Simulation summary

Task: estimate the r2SCAN meta-GGA result for the iridium interstitial (Ir_i) in 4H-SiC (minimum-energy configuration at every charge state) (remark: not checked against measurements).
Answer: relaxation volume ΔV_rel of the -1 charge state, Fermi energy at the valence band edge 20.6 Å³, relaxation volume for q = -1, E_F at the CBM 20.2 Å³, slope of defect formation energy vs. (001) biaxial tensile strain, charge state -1, Fermi level at VBM -402 meV/%, strain derivative of the defect formation energy for uniaxial stress along [100] (tensile strain positive), charge state -1, E_F at the VBM, minimum over defect orientations -180 meV/% and upper limit over orientations of the formation energy vs. tensile strain slope, uniaxial stress along [100], charge -1, Fermi energy at the valence band edge -122 meV/%